La-Pd-Cu-Al compound La$_{3}$Pd$_{2}$CuAl$_{3}$ (P$\bar{6}$2m, hexagonal), (10$\bar{1}$0) surface plane, thickness t = 18.8 Å by SOGGA => electron work function 2.57 eV
chalcopyrite ZnSnAs$_{2}$, Nb substitutional on Sn, substitution level 1/8 by DFT-HSE06 => calculated largest spacing between adjacent energy levels near the Fermi level 0.563 eV, calculated highest occupied to lowest unoccupied eigenvalue gap 0.563 eV, total magnetization of the cell 1 μB, maximum spin magnetic moment on a single atom 0.708 μB; vs measured: undoped ZnSnAs2 (I-42d): band gap 0.73 eV
PbSnSSe (R3m), (11-20) surface, 10.5 Å film by DFT-r2SCAN (remark: doubtful: the cells may differ in a second way, such as a distortion that only some of them made, so their differences needn't come from the stated change) => calculated electronic band gap 0.74 eV
tungsten ruthenium nickel silicide W$_{2}$RuNi$_{2}$Si$_{4}$ (P3m1, trigonal), (11$\bar{2}$0) surface plane, thickness t = 7.8 Å by WC (remark: doubtful: it includes the strain energy of another functional's geometry) => surface energy 2.09 J m-2
Nb$_{4}$Co$_{4}$Si$_{3}$Ge (P$\bar{4}$3m, cubic) by revTPSS => atomic volume 14.6 Å3/atom
V4ZnC2S (P-6m2), (11-20) surface, 4.5 Å film by r²SCAN+D3(BJ)-ATM => electronic density of states near the Fermi level (within about 0.2 eV) 0.564 states/eV per atom
Ti-Ru-Ni-Al compound TiRu$_{2}$Ni$_{3}$Al$_{4}$, (110)-oriented film, approx. thickness 8 Å, Si instead of the outermost Al by HSE12s => electronic density of states near the Fermi level (within about 0.2 eV) 0.414 states/eV per atom
aluminum titanium tantalum oxide AlTiTaO$_{6}$ (P4$_{2}$nm, tetragonal), neutral Ta antisite on the Al site, supercell size: 36 atoms by DFT-PBEsol (remark: doubtful: the cell isn't fully relaxed) => total magnetization of the cell 1.897 μB, maximum spin magnetic moment on a single atom 0.365 μB
strontium titanium fluoride SrTiF$_{6}$ (Fm$\bar{3}$m, cubic), Bi substitutional on Ti, substitution level 1/4 by DFT-r2SCAN => total magnetization of the cell 1 μB, maximum spin magnetic moment on a single atom 0.231 μB
hexagonal MoSi$_{2}$, Be substitutional on Si, substitution level 1/18 by r²SCAN+D3(BJ)-ATM => energy of substitution 0.05 eV
scandium platinum silicide ScPt$_{2}$Si$_{2}$ (P4/nmm, tetragonal) by HSEsol => electronic density of states near the Fermi level (within about 0.4 eV) 0.368 states/eV per atom
In$_{3}$Ga$_{2}$AlGeSb$_{5}$ (Fmm2, orthorhombic), well-separated dopants by SCAN+rVV10 (remark: doubtful: it includes the strain energy of another functional's geometry) => pairwise interaction energy ΔE$_{int}$ (positive = repulsive) -0.050 eV
Ca-Ag-Ga compound CaAg$_{3}$Ga$_{3}$ (P2$_{1}$/m, monoclinic), (010) surface plane, thickness t = 8.7 Å by DFT-r2SCAN => surface energy 0.81 J m-2
strontium tantalum gallium oxide Sr$_{3}$TaGa$_{2}$O$_{9}$ (P$\bar{3}$m1, trigonal), neutral vacancy on the Sr sublattice (site 1 of 2), supercell size: 30 atoms by r²SCAN+SOC => electronic density of states near the Fermi level (within about 0.4 eV) 0.611 states/eV per atom
MoCuAl2 (P4/mmm), neutral Cu vacancy, 32-atom cell by HISS => electronic density of states near the Fermi level (within about 0.4 eV) 0.218 states/eV per atom, spin polarisation near the Fermi level 37.33 %, maximum spin magnetic moment on a single atom 0.715 μB
Heusler TaCo$_{2}$Al, Sr substitutional on Ta, substitution level 1/8 by DFT-r2SCAN => a-axis length 5.971 Å, mean dopant–neighbour distance over the 8 closest atoms 2.747 Å, per-atom volume change ΔV/V$_{0}$ 2.572 %